Calculated properties

K2HfH6 (P-62m), +0.5% biaxial strain in the (0001) plane by r2SCAN meta-GGA (remark: without LO-TO splitting) => highest-frequency Γ mode without LO–TO splitting 1415 cm⁻¹
FeNi4 (I4/m) by SevenNet-0 (machine-learned potential) (remark: without LO-TO splitting) => highest-frequency Γ mode without LO–TO splitting 264 cm⁻¹
Ca2Pt5AuAl4 (Cmmm) by CHGNet 0.3.0 (machine-learned potential) (remark: without LO-TO splitting) => highest-frequency Γ mode without LO–TO splitting 331 cm⁻¹
TiNi2In (Fm-3m) by DFT (PBEsol) (remark: without LO-TO splitting) => highest-frequency Γ mode without LO–TO splitting 223 cm⁻¹
K3Sc3Se2STe3 (Cm), -0.8% uniaxial strain along [100] by DFT (PBEsol) (remark: without LO-TO splitting) => highest-frequency Γ mode without LO–TO splitting 273 cm⁻¹
TiTaSi2 (P2/m) by DFT (PBEsol) (remark: without LO-TO splitting) => highest-frequency Γ mode without LO–TO splitting 382 cm⁻¹
NbSi2 (Cmcm), +2.4% biaxial strain in the (001) plane by HSE06 hybrid DFT (remark: without LO-TO splitting) => highest-frequency Γ mode without LO–TO splitting 427 cm⁻¹
AgP2 (P2_1/c) by DFT (PBEsol) (remark: without LO-TO splitting) => highest-frequency Γ mode without LO–TO splitting 468 cm⁻¹
Zr2Al (I4/mcm) by EAM (force field) (remark: doubtful: it relaxed to a cell whose proportions differ from the given one's by over 8%; without LO-TO splitting) => highest-frequency Γ mode without LO–TO splitting 361 cm⁻¹
Sc2SbAsO6 (R3m), +1.6% biaxial strain in the (10-10) plane, other dimensions held by HSE06 hybrid DFT (remark: without LO-TO splitting) => highest-frequency Γ mode without LO–TO splitting 753 cm⁻¹
Y3GaAlN5 (I4mm) by DFT (PBEsol) (remark: without LO-TO splitting) => highest-frequency Γ mode without LO–TO splitting 681 cm⁻¹
MnGaF6 (R-3) by DFT (PBEsol) (remark: without LO-TO splitting) => highest-frequency Γ mode without LO–TO splitting 613 cm⁻¹
ScPbO2Cl (I4mm) by SevenNet-l3i5 (machine-learned potential) (remark: without LO-TO splitting) => highest-frequency Γ mode without LO–TO splitting 494 cm⁻¹
NaAlSe2 (C2/c) by PET-OMat-S+D3(BJ) (machine-learned potential) (remark: doubtful: it relaxed to a cell whose proportions differ from the given one's by over 8%; without LO-TO splitting) => highest-frequency Γ mode without LO–TO splitting 410 cm⁻¹
Ca2HfZrSbP3 (Pm), at 1 GPa by PET-MAD-S 1.6 (machine-learned potential) (remark: without LO-TO splitting) => highest-frequency Γ mode without LO–TO splitting 318 cm⁻¹
ZrNi2Si2 (I4/mmm) by r2SCAN meta-GGA (remark: without LO-TO splitting) => highest-frequency Γ mode without LO–TO splitting 493 cm⁻¹